With MACE-MPA-0 (machine-learned potential), we obtain for NiCoSi4(101) (space group P4/mmm) (12.3 Å thin film) a surface energy of 1.3 J/m2.
With GGA-PBEsol, we obtain for the (11-20) surface of In3Ga2P2As3 (space group R3m) (4.1 Å film) a surface energy of 0.5 J/m2.
With PBEsol+D3(BJ), we obtain for ordered AlAs0.5Sb0.5(11-20) (space group R3m) (4.2 Å thin film) (remark: doubtful: it includes the strain energy of another functional's geometry) a surface energy of 0.8 J/m2.
Calculations on γ-TaNO(001) (12.9 Å thin film) with PET-MAD-S 1.6 (machine-learned potential) yield a surface energy of 1.2 J/m2.
With r2SCAN meta-GGA, we obtain for the (110) surface of LiGe2N3 (space group Cmc21) (4.8 Å film) a surface energy of 1.5 J/m2.
Calculations on the (010) surface of PtNiSi2 (space group Pmc21) (11.5 Å film) with GGA-PBE (remark: doubtful: it includes the strain energy of another functional's geometry) yield a surface energy of 2.1 J/m2.
Calculations on TlNi2Se2(101) (space group I4/mmm) (11.0 Å thin film) with r2SCAN meta-GGA (remark: doubtful: it includes the strain energy of another functional's geometry) yield a surface energy of 0.4 J/m2.
Calculations on NiCoRu2(110) (space group Pmmm) (6.3 Å thin film) with GGA-PBEsol yield a surface energy of 2.4 J/m2.
Calculations on vacancy-ordered double perovskite WCs2Cl6(111) (12.2 Å thin film) with MACE-MPA-0 (machine-learned potential) yield a surface energy of 0.1 J/m2.
With GGA-PBE, we obtain for rock-salt PbSe(001) (space group Fm-3m) (15.2 Å thin film) (remark: doubtful: it includes the strain energy of another functional's geometry) a surface energy of 0.2 J/m2.
Calculations on NbTa2N3(10-10) (space group P-62m) (18.0 Å thin film) with GGA-PBEsol yield a surface energy of 3.5 J/m2.
With optB88-vdW, we obtain for ordered Sc0.25Al0.75N(010) (space group Cm) (8.0 Å thin film) (remark: doubtful: it includes the strain energy of another functional's geometry) a surface energy of 2.1 J/m2.
With MACE-MPA-0 (machine-learned potential), we obtain for WGeSi(010) (space group Fmm2) (20.9 Å thin film) a surface energy of 1.5 J/m2.
With PET-OMAD-S+D3(BJ) (machine-learned potential), we obtain for Ag3CsS2(100) (space group C2/m) (21.9 Å thin film) a surface energy of 0.9 J/m2.
Calculations on Al2In2N3P(010) (space group Cm) (7.0 Å thin film) with GGA-PBEsol yield a surface energy of 1.0 J/m2.
Calculations on monoclinic Ga2O3(001) (16.8 Å thin film) with DFT-LDA yield a surface energy of 1.5 J/m2.
When Ag (Fm-3m) is measured, the mean surface energy is 1.12 J/m² (solid at melting point). Calculations on hexagonal close-packed Ag(10-10) (7.5 Å thin film) with revPBE yield a surface energy of 0.8 J/m2.
With SevenNet-l3i5 (machine-learned potential), we obtain for the (11-20) surface of TlSbTe2 (space group R-3m) (6.7 Å film) a surface energy of 0.3 J/m2.
Calculations on AgBaAs(11-20) (space group P63/mmc) (9.1 Å thin film) with GGA-PBEsol yield a surface energy of 0.8 J/m2.
Calculations on Co2MoTa(110) (space group Pmmm) (8.6 Å thin film) with GGA-PBEsol yield a surface energy of 2.8 J/m2.
Measurements on SiC (phase not stated) find a mean surface energy of 2.8 J/m² (ceramic). Calculations on SiC(010) (space group Cm) (7.2 Å thin film) with GGA-PBEsol yield a surface energy of 1.1 J/m2.
Calculations on In2SrAs2(11-20) (space group P63/mmc) (8.6 Å thin film) with GGA-PBEsol (remark: doubtful: it includes the strain energy of another functional's geometry) yield a surface energy of 0.7 J/m2.
With vdW-DF-C09, we obtain for NiPdMn2(110) (space group P4/mmm) (4.1 Å thin film) (remark: doubtful: it includes the strain energy of another functional's geometry) a surface energy of 2.3 J/m2.
With GGA-PBE, we obtain for AlInSe3(11-20) (space group R3c) (13.3 Å thin film) (remark: doubtful: it includes the strain energy of another functional's geometry) a surface energy of 0.2 J/m2.
With r2SCAN meta-GGA, we obtain for ordered In0.8Ga0.2Sb(100) (space group I-4m2) (9.3 Å thin film) a surface energy of 0.5 J/m2.
With GGA-PBE, we obtain for L12 Cu3Au(111) (space group Pm-3m) (6.5 Å thin film) (remark: doubtful: it includes the strain energy of another functional's geometry) a surface energy of 1.1 J/m2.
Calculations on IrTiSi2(010) (space group P21/m) (4.0 Å thin film) with GGA-PBE (remark: doubtful: it includes the strain energy of another functional's geometry) yield a surface energy of 1.4 J/m2.
Calculations on ordered Mg0.5Zn0.5O(11-20) (space group P-6m2) (8.8 Å thin film) with MACE-MPA-0 (machine-learned potential) yield a surface energy of 1.0 J/m2.
Calculations on PdCo(10-10) (space group P63/mmc) (4.6 Å thin film) with GGA-PBEsol yield a surface energy of 1.8 J/m2.
Calculations on the (100) surface of PdSe2 (space group Pa-3) (12.4 Å film) with DFT-LDA (remark: doubtful: it includes the strain energy of another functional's geometry) yield a surface energy of 0.5 J/m2.
Experiment gives TiO2 (brookite, Pbca) a mean surface energy of 1 J/m² (calorimetry). Calculations on brookite TiO2(010) (4.6 Å thin film) with PET-OMat-S+D3(BJ) (machine-learned potential) yield a surface energy of 1.0 J/m2.
Calculations on Al2GaInSb4(11-20) (space group R3m) (11.0 Å thin film) with GGA-PBE (remark: doubtful: it includes the strain energy of another functional's geometry) yield a surface energy of 0.4 J/m2.